We ran r²SCAN on MoSTe (F-43m) and found that its mean density of states in a window of roughly ±0.4 eV centred on E<sub>F</sub> is 0.662 states/eV per atom.
When rhombohedral Mo<sub>3</sub>CP<sub>2</sub> (R32) is calculated with LDA, the mean density of states in a window of roughly ±0.4 eV centred on E<sub>F</sub> is 0.423 states/eV per atom and the energy relative to the composition-weighted average of MoP and MoC in their P-6m2 forms is 183.3 meV atom⁻¹.
When tetragonal Lu<sub>2</sub>ZnIn (P4/mmm) is calculated with r²SCAN+D3(BJ)-ATM, the mean density of states in a window of roughly ±0.4 eV centred on E<sub>F</sub> is 0.532 states/eV per atom.
When monoclinic Sc<sub>2</sub>BiS (C2/m) is calculated with LDA (VWN), the mean density of states in a window of roughly ±0.4 eV centred on E<sub>F</sub> is 0.550 states/eV per atom.
We ran LDA on tetragonal Sc<sub>2</sub>TiZnN (P4/mmm) and found that its mean density of states in a window of roughly ±0.4 eV centred on E<sub>F</sub> is 0.580 states/eV per atom.
When TiMoS4 (Pm) is calculated with HSE06+D3(BJ), the mean density of states in a window of roughly ±0.4 eV centred on E<sub>F</sub> is 0.304 states/eV per atom.
When monoclinic NbF<sub>4</sub> (P2<sub>1</sub>/c) (in the VF<sub>4</sub> lattice) is calculated with vdW-DF2, the mean density of states in a window of roughly ±0.4 eV centred on E<sub>F</sub> is 0.529 states/eV per atom.
We ran r²SCAN on orthorhombic Ag<sub>3</sub>Pt<sub>5</sub> (Amm2) and found that its mean density of states in a window of roughly ±0.4 eV centred on E<sub>F</sub> is 0.747 states/eV per atom.
We ran LDA on orthorhombic BiSe<sub>2</sub> (Ibam) and found that its mean density of states in a window of roughly ±0.4 eV centred on E<sub>F</sub> is 0.290 states/eV per atom.
We ran HISS on TaSnSe4 (P2/m) and found that its mean density of states in a window of roughly ±0.4 eV centred on E<sub>F</sub> is 0.285 states/eV per atom.
When SnZr3STe7 (P3m1) (-1.2% biaxial strain in the (0001) plane) is calculated with optB88-vdW, the mean density of states in a window of roughly ±0.4 eV centred on E<sub>F</sub> is 0.350 states/eV per atom.
When trigonal HfW<sub>4</sub>Se<sub>10</sub> (P-3m1) is calculated with r²SCAN+rVV10, the mean density of states in a window of roughly ±0.4 eV centred on E<sub>F</sub> is 0.425 states/eV per atom.
We ran r²SCAN+SOC on tetragonal HfTi<sub>4</sub>NbN<sub>6</sub> (P4/mmm) and found that its mean density of states in a window of roughly ±0.4 eV centred on E<sub>F</sub> is 0.419 states/eV per atom.
We ran SCAN on TaRu (Cmmm) and found that its mean density of states in a window of roughly ±0.4 eV centred on E<sub>F</sub> is 0.739 states/eV per atom.
We ran GGA-PBEsol on trigonal HfZr<sub>4</sub>VN<sub>6</sub> (P3m1) (remark: not the ground state; doubtful) and found that its mean density of states in a window of roughly ±0.4 eV centred on E<sub>F</sub> is 0.449 states/eV per atom, its isotropic shear modulus μ (Hill approximation) is 160.3 GPa, its E<sub>VRH</sub> is 403.0 GPa, its C<sub>11</sub> is 471.1 GPa, its C<sub>12</sub> is 160.2 GPa and its C<sub>13</sub> is 195.3 GPa.
When HfVGa (P4/nmm) is calculated with HISS, the mean density of states in a window of roughly ±0.4 eV centred on E<sub>F</sub> is 0.529 states/eV per atom.